DFT results

La3SbO7 (P-1)
functional: DFT-r2SCAN
average Bader volume of La: 18.7 Å³
average Bader volume of Sb: 9.4 Å³
average Bader volume of O: 14.7 Å³

Na2AgYCl6 (R3)
functional: r²SCAN+rVV10
average Bader volume of Na: 9.1 Å³
average Bader volume of Ag: 20.1 Å³
average Bader volume of Y: 14.0 Å³
average Bader volume of Cl: 32.6 Å³

Sc6NiRh2 (Fmmm)
functional: DFT-r2SCAN
average Bader volume of Sc: 14.5 Å³
average Bader volume of Ni: 24.5 Å³
average Bader volume of Rh: 29.3 Å³

ScZr6Zn (Amm2)
functional: DFT-r2SCAN
average Bader volume of Sc: 13.3 Å³
average Bader volume of Zr: 23.6 Å³
average Bader volume of Zn: 24.0 Å³

Ni2NbSn (P63/mmc)
functional: DFT-r2SCAN
average Bader volume of Ni: 13.3 Å³
average Bader volume of Nb: 14.5 Å³
average Bader volume of Sn: 18.2 Å³

Li4MgPt2Zn (P-4m2)
functional: DFT-r2SCAN
average Bader volume of Li: 3.4 Å³
average Bader volume of Mg: 7.1 Å³
average Bader volume of Pt: 38.8 Å³
average Bader volume of Zn: 16.5 Å³

Zn2GaTaN4 (Pmn21)
functional: DFT-r2SCAN
average Bader volume of Zn: 10.7 Å³
average Bader volume of Ga: 9.3 Å³
average Bader volume of Ta: 11.6 Å³
average Bader volume of N: 13.9 Å³

C8H12Br4 (P21/c)
functional: r²SCAN+rVV10
average Bader volume of C: 8.1 Å³
average Bader volume of H: 6.3 Å³
average Bader volume of Br: 35.3 Å³

YIn (Pnma)
functional: DFT-r2SCAN
average Bader volume of Y: 19.0 Å³
average Bader volume of In: 35.1 Å³

ThHfCo2H6 (R-3m)
functional: DFT-r2SCAN
average Bader volume of Th: 19.7 Å³
average Bader volume of Hf: 12.4 Å³
average Bader volume of Co: 14.1 Å³
average Bader volume of H: 5.3 Å³

C22H34Cu2I2O4S4 (C2/m)
functional: r²SCAN+rVV10
average Bader volume of Cu: 14.4 Å³
average Bader volume of H: 6.2 Å³
average Bader volume of C: 8.7 Å³
average Bader volume of O: 12.6 Å³
average Bader volume of S: 23.1 Å³
average Bader volume of I: 47.9 Å³

Ag5Zn2Ga4 (C2/m)
functional: DFT-r2SCAN
average Bader volume of Ag: 18.5 Å³
average Bader volume of Zn: 14.1 Å³
average Bader volume of Ga: 16.1 Å³

Mg6Bi3Sb (Cmc21)
functional: r²SCAN+rVV10
average Bader volume of Mg: 8.7 Å³
average Bader volume of Bi: 61.2 Å³
average Bader volume of Sb: 58.0 Å³

perovskite ErVO3
functional: r²SCAN+U
average Bader volume of Er: 12.2 Å³
average Bader volume of V: 7.6 Å³
average Bader volume of O: 11.7 Å³

TiTaNbMo (Imm2)
functional: DFT-r2SCAN
average Bader volume of Ti: 11.3 Å³
average Bader volume of Ta: 19.0 Å³
average Bader volume of Nb: 17.9 Å³
average Bader volume of Mo: 19.9 Å³

CeNiRu2B2 (Cmmm)
functional: DFT-r2SCAN
average Bader volume of Ce: 17.2 Å³
average Bader volume of Ni: 11.2 Å³
average Bader volume of Ru: 15.0 Å³
average Bader volume of B: 8.2 Å³

CaHf2WO8 (Cmmm)
functional: DFT-r2SCAN
average Bader volume of Ca: 11.1 Å³
average Bader volume of Hf: 10.3 Å³
average Bader volume of W: 8.6 Å³
average Bader volume of O: 13.9 Å³

MgRh6GeAs3 (P-6m2)
functional: DFT-r2SCAN
average Bader volume of Mg: 6.3 Å³
average Bader volume of Rh: 16.5 Å³
average Bader volume of Ge: 11.8 Å³
average Bader volume of As: 16.3 Å³

Sr3Pd (Pnma)
functional: DFT-r2SCAN
average Bader volume of Sr: 33.7 Å³
average Bader volume of Pd: 56.6 Å³

Ca2Pd5Ga5 (Pmmm)
functional: DFT-r2SCAN
average Bader volume of Ca: 13.8 Å³
average Bader volume of Pd: 20.1 Å³
average Bader volume of Ga: 17.0 Å³

C14 Laves phase TmRe2
functional: DFT-r2SCAN
average Bader volume of Tm: 14.0 Å³
average Bader volume of Re: 20.1 Å³

Ti2NiSb (P21/m)
functional: DFT-r2SCAN
average Bader volume of Ti: 11.3 Å³
average Bader volume of Ni: 18.4 Å³
average Bader volume of Sb: 26.9 Å³

SrAu4As2 (P42/mnm)
functional: DFT-r2SCAN
average Bader volume of Sr: 18.5 Å³
average Bader volume of Au: 21.7 Å³
average Bader volume of As: 19.9 Å³

Sr2PtIn (Amm2)
functional: DFT-r2SCAN
average Bader volume of Sr: 22.5 Å³
average Bader volume of Pt: 41.6 Å³
average Bader volume of In: 38.6 Å³

C8H10O3 (P21)
functional: r²SCAN+rVV10
average Bader volume of C: 9.3 Å³
average Bader volume of H: 5.3 Å³
average Bader volume of O: 16.6 Å³

NH4La(SO4)2 (P21/m)
functional: DFT-r2SCAN
average Bader volume of N: 14.6 Å³
average Bader volume of H: 2.8 Å³
average Bader volume of La: 17.9 Å³
average Bader volume of S: 3.4 Å³
average Bader volume of O: 15.8 Å³

NiPdCu6 (P4/mmm)
functional: DFT-r2SCAN
average Bader volume of Ni: 11.5 Å³
average Bader volume of Pd: 15.4 Å³
average Bader volume of Cu: 11.2 Å³

CaZn7Al5 (Imm2)
functional: DFT-r2SCAN
average Bader volume of Ca: 14.0 Å³
average Bader volume of Zn: 18.6 Å³
average Bader volume of Al: 14.1 Å³

Ca2IrCdN (P4/mmm)
functional: DFT-r2SCAN
average Bader volume of Ca: 13.4 Å³
average Bader volume of Ir: 27.6 Å³
average Bader volume of Cd: 31.4 Å³
average Bader volume of N: 12.2 Å³

FeCo4Zn2 (Cmmm)
functional: DFT-r2SCAN
average Bader volume of Fe: 10.7 Å³
average Bader volume of Co: 11.5 Å³
average Bader volume of Zn: 14.3 Å³

Sr2GaSbO6 (P21/c)
functional: DFT-r2SCAN
average Bader volume of Sr: 15.5 Å³
average Bader volume of Ga: 6.8 Å³
average Bader volume of Sb: 8.5 Å³
average Bader volume of O: 12.6 Å³

Fe2SnP (Pmmn)
functional: DFT-r2SCAN
average Bader volume of Fe: 11.5 Å³
average Bader volume of Sn: 21.1 Å³
average Bader volume of P: 15.6 Å³